DFT results

[WC] CaAlF6 (calcium aluminum fluoride) (Fm-3m), uniaxially strained by +1.5% along [111]: electronic density of states near the Fermi level (within about 0.2 eV) = 1.399 states/eV per atom
[WC] Mg2Pt4Pd2B (magnesium platinum palladium boride) (I4/mmm): electronic density of states near the Fermi level (within about 0.2 eV) = 0.516 states/eV per atom
[TM] Cu5InAl4 (P4/mmm) (remark: doubtful: the cell isn't fully relaxed): electronic density of states near the Fermi level (within about 0.2 eV) = 0.283 states/eV per atom
[OFR2] Al2GaInN3Sb (Pm): electronic density of states near the Fermi level (within about 0.2 eV) = 0.187 states/eV per atom
[DFT (r2SCAN)] intermetallic SrCo2In2 (I4/mmm): electronic density of states near the Fermi level (within about 0.2 eV) = 0.780 states/eV per atom, Hill shear modulus = 35.57 GPa, E_VRH = 93.28 GPa, C11 = 129.9 GPa, C12 = 45.97 GPa, C13 = 65.54 GPa
[vdW-DF-C09] intermetallic Mn4GaAl (Cmmm), -2.4% equibiaxial strain in (001): electronic density of states near the Fermi level (within about 0.2 eV) = 0.966 states/eV per atom
[HSEsol] intermetallic PtPdCuSn (I-4m2): electronic density of states near the Fermi level (within about 0.2 eV) = 0.248 states/eV per atom, Fermi-surface average of v_F = 10.56 10⁵ m/s
[TM] BaCu3B2 (barium copper boride) (P6/mmm): electronic density of states near the Fermi level (within about 0.2 eV) = 0.393 states/eV per atom